Computed values

Fe-Ga compound Fe3Ga2 (P4/mmm, no. 123), (001)-oriented surface by RPBE → RPBE adsorption energy of O 0.60 eV
AgCu2TaTe2S2 (Cmm2), interstitial H by the study of a defect (r2SCAN, against HSE06's band edges) → defect formation energy at mid-gap under the most favorable growth conditions 2.00 eV
defect chalcopyrite CdAl2Te4 (I-4, no. 82) by r2SCAN+rVV10 → bulk modulus B 33 GPa
K3CaY3Sc6Ni6Bi8Se3 (P3m1) by r2SCAN+rVV10 → formation energy -0.98 eV per atom
zincblende SrS by r2SCANh → magnetic moment 0.00 μB/atom
ZnAl2Te4 (I-4) by the study of doping limits (r2SCAN, against HSE06's band edges) → p-type doping limit relative to the valence band maximum 0.53 eV, n-type Fermi-level limit below EC 0.64 eV, lower of the n-type and p-type doping limits 0.53 eV
Ni4Cu7Ga (P63) by r2SCAN → bulk modulus B 180 GPa
Nb4O9(O2) (P1, no. 1) by r2SCAN → formation energy -2.59 eV per atom